First-principles data

crystal	theory	remark	k_terrace per path for hopping (T = 25 °C) [s⁻¹]	k_terrace per path for hopping (T = 100 °C) [s⁻¹]	k_terrace per path for hopping (T = 250 °C) [s⁻¹]	k_terrace per path for hopping (T = 400 °C) [s⁻¹]
single Bi adatom at a close-packed step of Ag(100)	transition-state theory on r2SCAN+rVV10	this method missed its lab check on barriers	5.7	1100	480000	1.4e+07